| Compound | Space group | System | Theory | Lowest zone-center optical phonon frequency (negative if imaginary) [cm⁻¹] |
|---|---|---|---|---|
| ordered Ge0.25Si0.75 | R3m | P = 0.5 GPa | PET-OMAD-S (machine-learned potential) | 83.40 |